Simulation summary

| crystal | space group | case | functional | remark | result |
|---|---|---|---|---|---|
| V_O near the SiO2/relaxed Si0.25Ge0.75(001) interface | - | layer: amorphous SiO2, distance from interface 1: 0.0 Å, bonded atoms: 2 Si | TASK | one site in one model; one charge is only metastable; the same calculation in HSE06 missed its lab check | E(0/-1) − EV, with EV of Si0.25Ge0.75 3.52 eV; E(0/-2) − EV, with EV of Si0.25Ge0.75 2.35 eV; E(-1/-2) − EV, with EV of Si0.25Ge0.75 1.18 eV |
| fluorine-terminated m-HfO2(-111) with a F surface density of 18.3 nm⁻² | - | reaction HfH* + F* + SiH4(g) → HfH2* + SiH3F(g) at a top Hf atom (originally bonded to 6 F; already out on the surface, 6.3 Å from its lattice site), rebuilt surface geometry, in-plane cell area 1.31 nm² | RPBE//r2SCAN+rVV10 | not checked against measurements; includes a rearrangement of the surface; the surface has many rebuilt forms, and lower ones may exist; the surface is metastable, as it has a lower form | ΔE_uptake of the ligand 1.39 eV |
| the reaction Al(CH3)3* → Al(CH3)2* + CH3* on Rh(211) precovered with 1.7 acac per nm² | - | 1.78 nm² cell, acac: acetylacetonate | harmonic transition-state theory on rev-vdW-DF2 | this method missed its lab check on clean surfaces' barriers; an adsorbed state may be short-lived; it may split as it lands; only an estimate, as no saddle converged; may be too fast, as any rise to the separated fragments isn't counted | log₁₀ of the forward rate constant kf (s⁻¹) at 200 °C 10.6; log₁₀ of the forward rate constant kf (s⁻¹) at 300 °C 11.0; log₁₀ of the forward rate constant kf (s⁻¹) at 400 °C 11.4 |
| adsorbed tungsten cluster of 6 atoms on graphene | - | lowest-energy structure found, unreacted with the surface | rev-vdW-DF2 | the same calculation in r2SCAN+rVV10 missed its lab check | island binding energy per atom with respect to well-separated adatoms (> 0 if bound) 4.65 eV; energy required to detach a single atom from the cluster onto the bare surface as an isolated adatom 6.16 eV; excess energy per atom relative to the bulk metal 3.38 eV; binding energy per atom relative to free atoms (positive = bound) 5.35 eV; fragmentation energy, N → 4 + 2 atoms, both fragments adsorbed 6.92 eV; fragmentation energy, N → 3 + 3 atoms, both fragments adsorbed 7.45 eV |
| isolated Ir atom dissolved in a-SiOₓ of composition x = 1.75 | - | ensemble mean over amorphous models, lowest-energy site in each | PBEsol on r2SCAN geometries | not checked against measurements; the glass is a bond-switching model | trap level Et − Ev (1+/1-) 1.91 eV |
| a-In–Ga–Zn–O with cation ratio In:Ga:Zn = 10:1:1 | - | Ga atom (bonded to 4 O; 2.86 Å from the defect) at interstitial H (charge -1; as a hydroxyl; nearest metals In at 2.5 Å, In at 2.7 Å, In at 2.8 Å, Ga at 2.8 Å and Ga at 2.9 Å) | DFT-r2SCAN | not checked against measurements; a learned potential made the glass; it may ionize in a larger cell; metals trap two of the electrons, and in HSE06 such forms are almost never as stable as charge +1; without the cell's charged background, about 0.2 eV higher per unit of positive charge; with the core hole its sign may differ | ΔEB(Ga 1s, initial state) with respect to the pristine-film Ga average -0.23 eV; initial-state chemical shift of the Ga 1s XPS binding energy from the same atom's defect-free value 0.08 eV |
| Cl on O's site in amorphous In-Ga-Zn oxide (In:Ga:Zn = 1:1:2) | - | - | DFT-r2SCAN | a learned potential made the glass; not checked against measurements; the sites that gave a value needn't be typical | site-to-site standard deviation of the oxygen vacancy filling energy (from ½Cl2, charge 0 → +1, EF at the conduction band minimum) 0.30 eV |
| the reaction CH3CH(CH3)OH* → CH3CH(CH3)O* + H* on Mo(110) precovered with 1.1 PhMe per nm² | - | 1.75 nm² cell | harmonic transition-state theory on RPBE//rev-vdW-DF2 | any barrier to entering the layer is left out; may be too fast, as any rise to the separated fragments isn't counted | log10(sr) at 300 °C, with sr the reactive sticking coefficient without blocking by the layer -6.0 |
| SiH2I2 on clean In0.5Ga0.5As(110) | - | associative (non-dissociative) adsorption at 0.69 nm⁻² | ωB97M-V//r2SCAN+rVV10 | the same calculation in r2SCAN+rVV10 missed its lab check; the alloy is an ordered stand-in; at best metastable, as a reacted form is lower in r2SCAN+rVV10 | adsorption energy (negative if bound) -0.98 eV |
| the reaction CNH* → NH* + C* on Pt(111) | - | - | harmonic transition-state theory on optB88-vdW//rev-vdW-DF2 | the same calculation in rev-vdW-DF2 missed its lab check on barriers; the saddle has no imaginary mode on a rigid slab; a much lower path may exist | log₁₀ of the forward rate constant kf (s⁻¹) at 200 °C -10.7; log₁₀ of the forward rate constant kf (s⁻¹) at 300 °C -6.9; log₁₀ of the forward rate constant kf (s⁻¹) at 400 °C -4.1; lg(k_rev/s⁻¹) at 300 °C, site-normalised, unit coverages -3.5 |
| substrate-free 1L-MoSi2N4 with one adsorbed Au atom | - | - | DFT-HSE06 | not checked against measurements | E_form (neutral, fcc Au reference) 2.86 eV |
| wurtzite AlN | P63mc, No. 186 | substitutional Li on the Al site next to substitutional O on the N site, charge 0, spin 1/2, about Cs symmetry, nucleus: N with 3 Al at 1.89 Å and 1 Li at 2.35 Å, with the most spin | DFT-HSE06 | - | isotropic ¹⁴N hfcc 21.1 MHz; dipolar hyperfine coupling T of ¹⁴N (A∥ = A_iso + 2T) 34.4 MHz; e²Qq/h (¹⁴N) 5.45 MHz; η 0.01; spin density integrated over the atom's Voronoi cell 0.738 electrons; s-orbital spin population in the atom's PAW sphere 0.017 electrons |
| alpha-quartz SiO2 | P3221, No. 154 | substitutional Sn on the Si site next to a missing Si atom, total spin moment of 1 μB in the -1 charge state and 0 μB in the -2 charge state, with a metastable structure in the -2 charge state | DFT-HSE06 | the same atoms are lower as another defect; it has rearranged away from the named sites; other motions may carry the capture; one vibration describes it poorly; such barriers missed their lab check, and real ones can be far lower | hole capture barrier from Marcus theory (initial charge state -2) 0.57 eV |
| a shorted capacitor of polar (Pca21) Hf0.5Zr0.5O2 (001) between Ti-ended TiN(111) electrodes | - | 8 cation planes thick, ordered alloy, rock-salt TiN strained to fit the film, abrupt single-domain model, polarization counted from cubic fluorite, with 1/2 O added for each outermost cation at its top interface, polarized toward the top interface | RPBE on r2SCAN+rVV10 geometries | not checked against measurements; electrons in the film probably pin an interface's barrier; the reference film became distorted at an interface | ΔΦBn (top interface, vs. stoichiometric interface) 0.10 eV |
| CO2* on Al/Ru-terminated RuAl(110) | - | - | optB88-vdW//rev-vdW-DF2 | the same calculation in rev-vdW-DF2 missed its lab check | adsorption energy E_ads (negative = bound) -0.65 eV; energy of formation from H2O(g), CH4(g) and H2(g) 1.22 eV |
| CoAl | Pm-3m, No. 221 | antisite mixing between the sublattices, long-range order parameter S = 0.75 (S = 1 fully ordered, S = 0 fully random), ferromagnetic starting moments | r2SCAN on PBEsol geometries | from only two cells; this functional tends to overestimate metals' moments | site-averaged absolute magnetic moment 0.45 μB; highest absolute value of the atom-resolved magnetic moments mi 2.13 μB |